Simulation summary

formula	space group	theory	result
LaHfTa<sub>2</sub>N<sub>5</sub>	Cmcm, No. 63	PBE	volumetric mass density 11.04 g/cc; energy above the convex hull of competing phases 11 meV/atom; E<sub>coh</sub> 7.26 eV/atom; total DOS at the Fermi energy 0.24 per eV per atom
Lu<sub>2</sub>MgTiO<sub>6</sub>	P2<sub>1</sub>/c, No. 14	r²SCANh	volume 10.9 Å³/atom
Zr<sub>2</sub>Mn<sub>3</sub>Co<sub>3</sub>Ir<sub>2</sub>	I-4, No. 82	r²SCAN	volumetric mass density 10.35 g/cc; E<sub>coh</sub> 5.40 eV/atom; total DOS at the Fermi energy 0.32 per eV per atom
Cs<sub>2</sub>ZnCo<sub>2</sub>Se<sub>4</sub>	P4<sub>2</sub>/nnm, No. 134	r²SCAN+rVV10	total magnetic moment per atom 0.00 μB per atom